gaseous Si(OMe)3(dmp), name: (3-dimethylaminopropyl)trimethoxysilane; ωB97X-D3(BJ); maximum C–Si–O valence angle: 117 °; smallest N–Si–O bond angle: 73 °; maximum N–Si–O valence angle: 174 °; smallest O–Si–O valence angle: 101 °; largest O–Si–O bond angle: 114 °